Simulation summary

According to r2SCAN meta-GGA, BiCdIrO6 (P-31c, no. 163) has an energy separation to the next valence band of the same spin of 0.03 eV.
According to r2SCAN meta-GGA, YCo9Ge4 (I4/mcm, no. 140) has an Y-site V_zz of 2.54 ×10²¹ V/m², an electric field gradient asymmetry η at the yttrium nucleus of 0.00, a Ge-site V_zz of -6.23 ×10²¹ V/m², an electric field gradient asymmetry η at the germanium nucleus of 0.28, a magnitude of C_Q(Ge) of 29.5 MHz and a highest nuclear quadrupole resonance frequency of germanium of 4.89 MHz.